Simulation summary

When a freestanding (011)-oriented Hf0.5Zr0.5O2 thin film 8 cation layers thick, cut from the ferroelectric orthorhombic Pca2_1 phase ([001] polar axis, layer-by-layer Hf/Zr ordering, in-plane lattice vectors relaxed, as-cut reference areas, adsorbate-free, faces assigned by as-cut polarity) is calculated with r²SCAN+rVV10 (remark: not checked against measurements; the film left that phase as it relaxed, and what it became depends on the search), the average Bader charge per cation in cation layer 1 from the P+ surface is 2.62 e, the average Bader charge per cation in cation layer 2 from the P+ surface is 2.63 e, the average Bader charge per cation in cation layer 3 from the P+ surface is 2.64 e, the average Bader charge per cation in cation layer 4 from the P+ surface is 2.65 e, the average Bader charge per cation in cation layer 5 from the P+ surface is 2.65 e and the average Bader charge per cation in cation layer 6 from the P+ surface is 2.64 e.
We ran r²SCAN+rVV10 on a freestanding (101)-oriented HfO2 thin film 7 cation layers thick, cut from the ferroelectric orthorhombic Pca2_1 phase (uncapped clean surfaces, c-axis polar) (remark: not checked against measurements; it may have no barrier to the lower form; only metastable) and found that its average Bader charge per cation in cation layer 1 from the P+ surface is 2.57 e, its average Bader charge per cation in cation layer 2 from the P+ surface is 2.64 e, its average Bader charge per cation in cation layer 3 from the P+ surface is 2.66 e, its average Bader charge per cation in cation layer 4 from the P+ surface is 2.66 e, its average Bader charge per cation in cation layer 5 from the P+ surface is 2.67 e and its average Bader charge per cation in cation layer 6 from the P+ surface is 2.64 e.
We ran r²SCAN+rVV10 on a freestanding (001)-oriented ZrO2 thin film 6 cation layers thick, cut from the ferroelectric orthorhombic Pca2_1 phase (polar axis [001], 1 × (O → NH) per side per 27 Å², surfaces named by the polarization before relaxation) (remark: not checked against measurements; the film left that phase as it relaxed, and what it became depends on the search) and found that its average Bader charge per cation in cation layer 1 from the P+ surface is 2.57 e, its average Bader charge per cation in cation layer 2 from the P+ surface is 2.67 e, its average Bader charge per cation in cation layer 3 from the P+ surface is 2.67 e, its average Bader charge per cation in cation layer 4 from the P+ surface is 2.67 e, its average Bader charge per cation in cation layer 5 from the P+ surface is 2.67 e and its average Bader charge per cation in cation layer 6 from the P+ surface is 2.57 e.
When a (11-20) slab in vacuum with 10 cation layers cleaved from bulk wurtzite AlN (space group P6_3mc) (biaxial strain ε = +2%, bare surfaces) is calculated with r²SCAN+rVV10 (remark: not checked against measurements), the average cation Bader charge in cation layer 1 from the surface (averaged over both surfaces) is 2.35 e, the average cation Bader charge in cation layer 2 from the surface (averaged over both surfaces) is 2.41 e, the average cation Bader charge in cation layer 3 from the surface (averaged over both surfaces) is 2.41 e, the average cation Bader charge in cation layer 4 from the surface (averaged over both surfaces) is 2.41 e and the average cation Bader charge in cation layer 5 from the surface (averaged over both surfaces) is 2.41 e.